DFT results

rVV10 run on Ni3Pt4 (space group R3, rhombohedral), spins ferromagnetic finished: net magnetic moment = 0.51 μB/atom
r²SCAN run on Mg4SSe2Te (space group C222) finished: volume = 26.9 Å³/atom
WC run on AlPtRhRu (space group F-43m, cubic) finished: density of states within about 0.2 eV of the Fermi level = 1.431 states/eV per atom, mean Fermi velocity = 2.129 10⁵ m/s
MS2 run on barium aluminum tantalate (space group Fm-3m, cubic) (remark: doubtful) finished: hole mass (harmonic mean over directions) = 1.206 m_e
r2SCAN+D4 run on AlCaF6 (space group Fm-3m, cubic) finished: density of states within about 0.2 eV of the Fermi level = 1.410 states/eV per atom
LDA run on AgMgPt3Si (space group R3m, rhombohedral) finished: density of states within about 0.2 eV of the Fermi level = 0.291 states/eV per atom
HSE06 run on B2 MnNi, +2% uniaxial strain along [001] finished: density of states within about 0.2 eV of the Fermi level = 0.133 states/eV per atom, spin polarisation near the Fermi level = 100 %, largest spin moment on one atom = 4.078 μB, energy relative to the unstrained cell = 1.464 meV/atom, uniaxial stress, positive in tension = 2.429 GPa
r2SCAN-L run on Ti4Mn3Fe (space group P4/mmm) finished: density of states within about 0.2 eV of the Fermi level = 0.979 states/eV per atom